Computed values

Calculations on recoil-free γ-ray resonance absorption by iridium-193 in Ir2PdZn8 (Cmmm) with r²SCAN yield an Ir isomer shift δ (vs. Ir metal) of 0.22 mm/s.
With r²SCAN, we obtain for recoil-free γ-ray resonance absorption by iridium-193 in Ti3Ni2Ir (Cmmm) an Ir isomer shift δ (vs. Ir metal) of 1.72 mm/s.
Calculations on recoil-free γ-ray resonance absorption by iridium-193 in Sr3NiIr2O9 (P-3m1) with r²SCAN yield an Ir isomer shift δ (vs. Ir metal) of -0.25 mm/s.
Calculations on recoil-free γ-ray resonance absorption by iridium-193 in Fr3LiIrO4 (C2/c) with r²SCAN yield an Ir isomer shift δ (vs. Ir metal) of 1.75 mm/s.
With r²SCAN, we obtain for recoil-free γ-ray resonance absorption by iridium-193 in AuIr(SO4)2 (C2/m) an Ir isomer shift δ (vs. Ir metal) of -2.91 mm/s.
With r²SCAN, we obtain for the 193Ir Mössbauer spectrum of Ba8IrPt2Ag (P2/m) an Ir isomer shift δ (vs. Ir metal) of 3.00 mm/s.
With r²SCAN, we obtain for recoil-free γ-ray resonance absorption by iridium-193 in Zr4IrAg (P4/mmm) an Ir isomer shift δ (vs. Ir metal) of 1.64 mm/s.
Calculations on recoil-free γ-ray resonance absorption by iridium-193 in CaIrZn (Imma) with r²SCAN yield an Ir isomer shift δ (vs. Ir metal) of 0.44 mm/s.
Calculations on recoil-free γ-ray resonance absorption by iridium-193 in SrIrSiN (P4/nmm) with r²SCAN yield an Ir isomer shift δ (vs. Ir metal) of 0.35 mm/s.
Calculations on recoil-free γ-ray resonance absorption by iridium-193 in KIrH2Cl8 (P-1) with r2SCAN+rVV10 yield an Ir isomer shift δ (vs. Ir metal) of -0.37 mm/s.
With r²SCAN, we obtain for recoil-free γ-ray resonance absorption by iridium-193 in BiNiIrO6 (P42nm) an Ir isomer shift δ (vs. Ir metal) of 0.11 mm/s.
With r²SCAN, we obtain for the 193Ir Mössbauer spectrum of Ca2IrZn (Amm2) an Ir isomer shift δ (vs. Ir metal) of 1.62 mm/s.
Calculations on the 193Ir Mössbauer spectrum of V2IrPd5 (Amm2) with r²SCAN yield an Ir isomer shift δ (vs. Ir metal) of 0.72 mm/s.
With r²SCAN, we obtain for recoil-free γ-ray resonance absorption by iridium-193 in Mg5Ir2Cu (Pbam) an Ir isomer shift δ (vs. Ir metal) of 0.26 mm/s.
Calculations on recoil-free γ-ray resonance absorption by iridium-193 in SrIrZn (Imma) with r²SCAN yield an Ir isomer shift δ (vs. Ir metal) of 0.35 mm/s.
Calculations on the 193Ir Mössbauer spectrum of CaLa2YIr (P4/mmm) with r²SCAN yield an Ir isomer shift δ (vs. Ir metal) of 3.87 mm/s.
With r²SCAN, we obtain for recoil-free γ-ray resonance absorption by iridium-193 in Ca2IrPdN (P4/mmm) an Ir isomer shift δ (vs. Ir metal) of 1.56 mm/s.
Calculations on recoil-free γ-ray resonance absorption by iridium-193 in TaCoIrPt (Pmmm) with r²SCAN yield an Ir isomer shift δ (vs. Ir metal) of 0.65 mm/s.
Calculations on the 193Ir Mössbauer spectrum of CaGeIrO5 (C2/c) with r²SCAN yield an Ir isomer shift δ (vs. Ir metal) of -1.31 mm/s.
Calculations on recoil-free γ-ray resonance absorption by iridium-193 in VIr4Ga3 (I4/mmm) with r²SCAN yield an Ir isomer shift δ (vs. Ir metal) of -0.36 mm/s.
With r²SCAN, we obtain for recoil-free γ-ray resonance absorption by iridium-193 in CaScHfIr2 (I-4m2) an Ir isomer shift δ (vs. Ir metal) of 2.70 mm/s.
Calculations on recoil-free γ-ray resonance absorption by iridium-193 in Ca2IrPd3Sn4 (P-4m2) with r²SCAN yield an Ir isomer shift δ (vs. Ir metal) of -0.48 mm/s.
With r²SCAN, we obtain for recoil-free γ-ray resonance absorption by iridium-193 in K2Hg3IrO6 (C2/m) an Ir isomer shift δ (vs. Ir metal) of -0.11 mm/s.
With r²SCAN, we obtain for the 193Ir Mössbauer spectrum of Nb3Ir2Pd (P4/mmm) an Ir isomer shift δ (vs. Ir metal) of 1.13 mm/s.
With r²SCAN, we obtain for the 193Ir Mössbauer spectrum of SrCuIrO6 (C2) an Ir isomer shift δ (vs. Ir metal) of 1.66 mm/s.
With r²SCAN, we obtain for recoil-free γ-ray resonance absorption by iridium-193 in Sc8IrGa2 (C2/m) an Ir isomer shift δ (vs. Ir metal) of 2.23 mm/s.
Calculations on recoil-free γ-ray resonance absorption by iridium-193 in Sr2IrPt3Si4 (P-4m2) with r²SCAN yield an Ir isomer shift δ (vs. Ir metal) of -0.24 mm/s.
Calculations on recoil-free γ-ray resonance absorption by iridium-193 in Ca3IrIn3Sn2 (P-62m) with r²SCAN yield an Ir isomer shift δ (vs. Ir metal) of -0.11 mm/s.
With r²SCAN, we obtain for the 193Ir Mössbauer spectrum of SrIr3Sn2 (P6/mmm) an Ir isomer shift δ (vs. Ir metal) of -0.92 mm/s.
With r²SCAN, we obtain for the 193Ir Mössbauer spectrum of Ni2IrInB (P4/mmm) an Ir isomer shift δ (vs. Ir metal) of -0.45 mm/s.
Calculations on recoil-free γ-ray resonance absorption by iridium-193 in CuIr2Te4 (Fd-3m) with r²SCAN yield an Ir isomer shift δ (vs. Ir metal) of -0.40 mm/s.
Calculations on the 193Ir Mössbauer spectrum of YIrP (I41md) with r²SCAN yield an Ir isomer shift δ (vs. Ir metal) of 0.73 mm/s.